Computed values

GGA-PBEsol gives Ti/C co-substituted B1-Al$_{0.67}$Sc$_{0.33}$N (Ti on 8.33% of cation sites, C on 8.33% of anion sites) (0 GPa, Al$_{28}$Sc$_{16}$Ti$_4$C$_4$N$_{44}$ quasirandom supercell, single configuration) (remark: not checked against measurements) an a-axis lattice constant of 4.238 Å.
DFT-LDA gives the Ruddlesden–Popper (RP) compound Ba$_4$Hf$_3$O$_{10}$ ((001) film, +2% biaxial strain, Cmce, axes of the ideal Ruddlesden-Popper cell with a ≤ b) (remark: not checked against measurements; functionals give different space groups) an a-axis lattice constant of 4.208 Å, a lattice constant b of 4.208 Å, a c lattice parameter of 29.345 Å, a V/f.u. of 259.78 Å³ and a mean bridging-anion bond angle between neighbouring octahedra of 175.5 deg.
r2SCAN meta-GGA gives Mg-Si co-doped h-BN-like Al$_{0.75}$Sc$_{0.25}$N (4.17% Mg, 4.17% Si of cation sites), constrained to be planar (0 GPa, Al$_{32}$Sc$_{12}$Si$_2$Mg$_2$N$_{48}$ quasirandom supercell, single configuration) (remark: not checked against measurements) an a-axis lattice constant of 3.402 Å and a c-axis lattice constant of 4.251 Å.
r2SCAN meta-GGA gives gallium and lutetium co-doped AlN, rocksalt phase, at 8.33% and 8.33% of the cation sites, respectively (0 GPa, Al$_{40}$Ga$_4$Lu$_4$N$_{48}$ quasirandom supercell, single configuration) (remark: not checked against measurements) an a-axis lattice constant of 4.134 Å.
r2SCAN meta-GGA gives wurtzite Zn$_{0.67}$Mg$_{0.33}$O alloyed with Sr at 16.7% of the cation sites (0 GPa, Zn$_{24}$Mg$_{16}$Sr$_8$O$_{48}$ quasirandom supercell, single configuration) (remark: not checked against measurements) an a-axis lattice constant of 3.373 Å and a c-axis lattice constant of 5.262 Å.
r2SCAN meta-GGA gives zinc and titanium co-doped Al$_{0.67}$Sc$_{0.33}$N, rocksalt phase, at 2.08% and 2.08% of the cation sites, respectively (0 GPa, Al$_{30}$Sc$_{16}$TiZnN$_{48}$ quasirandom supercell, single configuration) (remark: not checked against measurements) an a-axis lattice constant of 4.228 Å.
r2SCAN+rVV10 gives perovskite BaZrO3 with 4 Sn for Zr in 8 formula units (one quasi-random cell, stress-free, space group P42/mmc, pseudocubic axes a ≤ b ≤ c) (remark: not checked against measurements) an a-axis lattice constant of 4.158 Å, a lattice constant b of 4.158 Å, a c lattice parameter of 4.158 Å, a V/f.u. of 71.87 Å³ and a mean bridging-anion bond angle between neighbouring octahedra of 180.0 deg.
GGA-PBEsol predicts that ZnS, layered hexagonal, buckling suppressed by constraint, Cd dopant on 25% of cation sites (0 GPa, Zn$_{36}$Cd$_{12}$S$_{48}$ quasirandom supercell, single configuration) (remark: not checked against measurements) has an a-axis lattice constant of 4.045 Å and a c-axis lattice constant of 5.712 Å.
r2SCAN meta-GGA predicts that polar orthorhombic Hf$_{0.5}$Zr$_{0.5}$O$_2$ (space group Pca2_1) with 12.5% of the cations replaced by La and 6.25% by Mo (0 GPa, Hf$_{13}$Zr$_{13}$La$_4$Mo$_2$O$_{64}$ quasirandom supercell, single configuration) (remark: not checked against measurements) has an a-axis lattice constant of 5.368 Å, a b of 5.136 Å and a c-axis lattice constant of 5.159 Å.
GGA-PBEsol predicts that zinc blende GaN with Ca on 25% of the cation sites and Ge on 25% of the cation sites (stress-free, one quasi-random Ga24Ca12Ge12N48 cell) (remark: not checked against measurements) has an a-axis lattice constant of 4.664 Å.
GGA-PBEsol predicts that CaTiO$_3$ perovskite, 4 Ca replaced by K and 4 Ti replaced by Nb, 8 formula units (SQS, no configurational averaging, zero stress, space group: P1, pseudocubic axes: a ≤ b ≤ c) (remark: not checked against measurements) has an a-axis lattice constant of 3.885 Å, a lattice constant b of 3.895 Å, a c lattice parameter of 3.968 Å and a V/f.u. of 60.04 Å³.
r2SCAN meta-GGA gives zinc-blende-type ZnO alloyed with Sn, with cation-site fractions of 4.17% Sn and 4.17% compensating vacancies (0 GPa, Zn$_{44}$Sn$_2$O$_{48}$ quasirandom supercell, single configuration) (remark: not checked against measurements) an a-axis lattice constant of 4.569 Å.
DFT-LDA predicts that a perovskite SrZrO$_3$ supercell of 8 formula units with 1 Sr replaced by Bi and another 1 by Na (lowest in energy of the configurations tested, no applied stress, space group Pm, referred to pseudocubic axes a ≤ b ≤ c) (remark: not checked against measurements; functionals give different space groups) has an a-axis lattice constant of 4.038 Å, a lattice constant b of 4.044 Å, a c lattice parameter of 4.046 Å, a V/f.u. of 66.05 Å³, a mean bridging-anion bond angle between neighbouring octahedra of 152.2 deg and a greatest deviation of any interaxial angle from 90° of 0.9 deg.
GGA-PBEsol gives (Ca, Hf) co-substituted perovskite SrTiO$_3$ (2 Ca on Sr sites and 2 Hf on Ti sites per 8 formula units) (SQS, no configurational averaging, zero stress, space group: P1, pseudocubic axes: a ≤ b ≤ c) (remark: not checked against measurements) an a-axis lattice constant of 3.909 Å, a lattice constant b of 3.909 Å, a c lattice parameter of 3.959 Å and a V/f.u. of 60.51 Å³.
r2SCAN+rVV10 predicts that layered hexagonal (held flat) AlN with Sb on 8.33% of the cation sites (stress-free, one quasi-random Al44Sb4N48 cell) (remark: not checked against measurements) has an a-axis lattice constant of 3.357 Å and a c-axis lattice constant of 4.217 Å.
When SnO2 (P42/mnm) is measured, a = 4.737, c = 3.185 Å (tetragonal). RPBE gives tetragonal tin dioxide (space group P4$_2$/mnm, #136) (rutile prototype, Strukturbericht C4) a cell parameter a of 4.876 Å and a c lattice constant of 3.251 Å.